Within r²SCAN, a Ga atom (bonded to 6 O; to 5 O without the defect; 2.75 Å from the defect) at interstitial H (charge +1; as a hydroxyl; nearest metals Ga at 2.5 Å, Zn at 2.5 Å, Zn at 2.7 Å, Ga at 2.8 Å and Ga at 3.0 Å) in amorphous InGaZnO4 (remark: such values missed their lab check; a learned potential made the glass; includes a lasting rearrangement of the glass) is found to have a ⁷¹Ga quadrupole coupling C_Q (eQV_zz/h) of 18.6 MHz and a quadrupolar asymmetry parameter η<sub>Q</sub> of 0.48. the gas-phase reaction e + SiHFClI → SiHFI + Cl⁺ + 2e was studied in CCSD(T)//ωB97X-D3(BJ) (remark: not checked against measurements), where its thermodynamic threshold energy at 0 K equals 17.64 eV. Within HSE06 on r2SCAN+rVV10 geometries, a substrate-free cubic CeO<sub>2</sub> film (Fm-3m fluorite phase, (100) orientation, 3 cation layers) (nothing adsorbed on either face) (remark: not checked against measurements; the k-mesh can miss a band edge) is found to have an EA (bulk band edge, mean of both faces) of 4.68 eV. A free-standing (110) slab, 0.8 nm thick, of cubic Co-Al compound CoAl (Pm-3m) (4 atomic layers thick, top surface covered by an ordered nitrogen overlayer at 8.9 atoms nm⁻², T = 300 K, current ∥ [001], from atomic-sphere projections) was studied in PBEsol (remark: the adsorbed layer is unstable against desorbing as molecules), where its ballistic conductance projected onto the N adsorbate, normalized to the total equals 7.5 %, its proportion of the total ballistic conductance G<sub>bal</sub> on the Al and Co atoms of plane 1 from the top equals 27.2 %, its proportion of the total ballistic conductance G<sub>bal</sub> on the Al and Co atoms of plane 2 from the top equals 20.3 %, its proportion of the total ballistic conductance G<sub>bal</sub> on the Al and Co atoms of plane 3 from the top equals 17.9 % and its proportion of the total ballistic conductance G<sub>bal</sub> on the Al and Co atoms of plane 4 from the top equals 27.2 %.